cubic SnPd2Mg (Fm-3m)
functional: SCAN
remark: doubtful: it includes the strain energy of another functional's geometry
formation energy per atom: -0.69 eV per atom

monoclinic InPdPt (C2/m)
functional: MACE-MPA-0 (machine-learned potential)
formation energy per atom: -0.46 eV per atom